Computed values

- KIrS2 in P-3m1: HISS calculated band gap 3.03 eV
- hexagonal MoPd7 in P-6m2: optB86b-vdW calculated band gap 0.00 eV
- cubic Cu3SbTe4 in P-43m: HSE06 hybrid DFT calculated band gap 0.00 eV
- BaZrF6 in Fm-3m: DFT-LDA calculated band gap 7.05 eV